{"formula": "arsenic vacancy near the HfO₂/GaAs(110) interface", "case": "site 7.1 Å inside GaAs from interface 1, where the upper (110) face of GaAs meets HfO₂, with 4 Ga nearest neighbours", "xc": "hybrid DFT (HSE06)", "remark": "one site in one model; one charge is only metastable; this method missed its lab check", "transition level above valence band of GaAs (+3/+1) [eV]": -0.12, "transition level below conduction band of GaAs (+3/+1) [eV]": 1.37, "transition level above valence band of amorphous HfO2 (+3/+1) [eV]": 3.28, "transition level below conduction band of amorphous HfO2 (+3/+1) [eV]": 2.28, "transition level above valence band of GaAs (+2/+1) [eV]": -0.32, "transition level below conduction band of GaAs (+2/+1) [eV]": 1.57}
{"formula": "gaseous Ti(SH)", "case": "name: (sulfanyl)titanium", "xc": "binary-encounter-Bethe (BEB) theory on G0W0 levels//ωB97X-D3(BJ)", "remark": "not checked against measurements", "total electron-impact ionization cross section at 8 eV [Å²]": 0.262, "total electron-impact ionization cross section at 10 eV [Å²]": 1.07, "total electron-impact ionization cross section at 12 eV [Å²]": 2.33, "total electron-impact ionization cross section at 15 eV [Å²]": 4.06, "total electron-impact ionization cross section at 20 eV [Å²]": 6.23, "total electron-impact ionization cross section at 30 eV [Å²]": 8.62}
{"formula": "Mg on the Cu sublattice at the coincidence-matched interface of Al-terminated θ-CuAl₂(001) and bilayer graphene", "case": "minimum-energy site, area per solute 1.08 nm², surface cells matched 3:20, θ = 15°, ε_graphene = 3.5% and -0.4%", "xc": "r2SCAN+rVV10", "remark": "an idealized interface, with no sites tried inside the graphene", "shortest Mg-C distance from the solute [Å]": 2.57, "shortest Mg-Al distance from the solute [Å]": 2.77, "Bader charge of the Mg solute [e]": 1.49, "Voronoi volume of the Mg solute [Å³]": 19.5}
{"formula": "elementary step Si₂H₆* ⟶ SiH₃SiH₂* + H* on a Rh(211) surface precovered with hexafluoroacetylacetonate at 1.7 nm⁻²", "case": "1.78 nm² cell, hfac: hexafluoroacetylacetonate", "xc": "harmonic transition-state theory on optB88-vdW//rev-vdW-DF2", "remark": "the same calculation in rev-vdW-DF2 missed its lab check on clean surfaces' barriers; the layer rearranges into a higher form than its reference, and a lower one may exist; an adsorbate has partly split; an adsorbed state may be short-lived; the layer has a lower arrangement that the search missed; the search may have missed a lower arrangement of the layer; the saddle is mainly another motion than the bond's breaking", "log10 of the backward rate constant in s⁻¹ (300 °C, per site at unit coverages)": -13.3}
{"formula": "α-cristobalite SiO₂(101) surface with 4.9 single silanol groups/nm²", "case": "reaction O-SiHCl2* + H2O2 → O-SiHCl(OOH)* + HCl (co-reactant's ligand exchange; following O-H* + SiHCl3 → O-SiHCl2* + HCl; the grafted Si is bonded to one O of the surface), simulation cell of area 1.63 nm²", "xc": "RPBE//r2SCAN+rVV10", "remark": "not checked against measurements", "adsorption energy before reaction (negative if bound) [eV]": -0.15, "reaction energy (from the separated reactants to the separated products) [eV]": 0.16, "reaction energy (from the separated reactants to the separated products, at the best site found) [eV]": -0.06, "reaction energy (from the separated reactants to the adsorbed products, before desorption) [eV]": 0.15, "desorption energy of the gaseous product [eV]": 0.01}
{"formula": "I elimination from adsorbed SiBrI to adsorbed SiBr on Si-terminated ZrSi₂(021) (lattice axes c < a < b)", "xc": "harmonic transition-state theory on optB88-vdW//rev-vdW-DF2", "remark": "the same calculation in rev-vdW-DF2 missed its lab check on barriers", "log10 of the forward rate constant in s⁻¹ (200 °C)": 11.0, "log10 of the forward rate constant in s⁻¹ (300 °C)": 11.2, "log10 of the forward rate constant in s⁻¹ (400 °C)": 11.4, "log10 of the backward rate constant in s⁻¹ (300 °C, per site at unit coverages)": 2.9}
{"formula": "4H-SiC", "sg": "P63mc", "case": "Mg on Si's site next to interstitial F, 4H polytype, charge 0, Cs symmetry, local vibrational mode: the 4th highest of 6, mostly of atoms other than the defect's F and Mg, in a phonon gap", "xc": "DFT (r2SCAN)", "remark": "its lab check passed, but had no case like this", "harmonic wavenumber [cm-1]": 695, "harmonic wavenumber (²⁶Mg in place of ²⁴Mg at the defect's Mg) [cm-1]": 694}
{"formula": "diamond cubic silicon", "sg": "Fd-3m, no. 227", "case": "Pt–Ge defect pair (Pt_Si–Ge_Si), total magnetization (μB): 1 for q = +1, 0 for q = 0", "xc": "DD-r2SCAN", "remark": "the spin is unsure; the pair isn't bound at some charges; such values missed their lab check", "relaxation energy (charge +1, from the geometry of charge 0) [eV]": 0.15, "Huang Rhys factor (charge +1, from the geometry of charge 0)": 14, "effective phonon energy (charge +1, along the +1/0 configuration coordinate) [meV]": 10, "relaxation energy (charge 0, from the geometry of charge +1) [eV]": 0.17, "Huang Rhys factor (charge 0, from the geometry of charge +1)": 11, "effective phonon energy (charge 0, along the +1/0 configuration coordinate) [meV]": 16}
{"formula": "amorphous oxide with a metal composition of In:Ga:Zn = 5:1:6", "case": "Ga atom (bonded to 4 O; 3.88 Å from the defect) at an O vacancy with one H 2.7 Å away (charge -1; as H on metal; the missing O was bonded to 2 In and 2 Zn; the metals nearest to the vacant site are In at 1.7 Å, Zn at 1.9 Å, In at 2.0 Å, Zn at 2.7 Å and Ga at 3.6 Å)", "xc": "HSE06 on r2SCAN geometries", "remark": "such values missed their lab check; a learned potential made the glass; it may ionize in a larger cell; metals trap two of the electrons, and in HSE06 such forms are almost never as stable as charge +1", "quadrupole coupling C_Q of ⁷¹Ga [MHz]": 7.7}
{"formula": "bare amorphous Al2O3", "case": "etch step CCl4(g) → CCl3 (near the surface, with no covalent bond to it) + Cl (on 1 Al), with the surface's Al-O formed, where the CCl3 is held as a cation (CCl4 breaking its C-Cl bond), 1.11 nm² cell", "xc": "HSE06-D3(BJ)//r2SCAN+rVV10", "remark": "not checked against measurements; one patch of a glass that a learned potential made", "activation barrier (from the adsorbed state) [eV]": 0.50, "transition-state energy (relative to the separated reactants) [eV]": -0.23, "reverse barrier [eV]": 0.18, "overall barrier (largest rise from any state to a later one) [eV]": 0.50}
{"formula": "amorphous Ga-Zn oxide (Ga:Zn = 2:1)", "case": "Ga atom (bonded to 4 O; 3.41 Å from the defect) at interstitial H (charge -1; as H on metal; nearest metals Ga at 1.6 Å, Ga at 3.3 Å, Ga at 3.4 Å, Ga at 3.5 Å and Ga at 3.5 Å)", "xc": "DFT (r2SCAN)", "remark": "not checked against measurements; a learned potential made the glass; usually not the lowest form at this charge; without the cell's charged background, about 0.2 eV higher per unit of positive charge; with the core hole its sign may differ", "initial-state Ga 1s binding-energy shift (relative to its element's mean in the defect-free film) [eV]": 0.04, "initial-state Ga 1s binding-energy shift (relative to the same atom without the defect) [eV]": -0.18}
{"formula": "β-Si₃N₄(0001) slab with 6.0 NH₂ and 6.0 NH surface sites per nm²", "case": "reaction N-SiH2Me* + NH3 → N-SiHMe(NH2)* + H2 (co-reactant's ligand exchange; following N-H* + SiH3Me → N-SiH2Me* + H2; the grafted Si is bonded to one NH of the surface), simulation cell of area 1.50 nm²", "xc": "transition-state theory on r2SCAN+rVV10", "remark": "this method missed its lab check on barriers", "log10 of the rate of crossing the barrier in s⁻¹ (from the gas at 1 Torr, per free site, 100 °C)": -15.8, "log10 of the rate of crossing the barrier in s⁻¹ (from the gas at 1 Torr, per free site, 200 °C)": -12.2, "log10 of the rate of crossing the barrier in s⁻¹ (from the gas at 1 Torr, per free site, 300 °C)": -9.8, "log10 of the rate of crossing the barrier in s⁻¹ (from the gas at 1 Torr, per free site, 400 °C)": -8.1, "log10 of the rate constant of crossing the barrier in s⁻¹ (from the adsorbed state, 100 °C)": -9.0, "log10 of the rate constant of crossing the barrier in s⁻¹ (from the adsorbed state, 200 °C)": -4.7}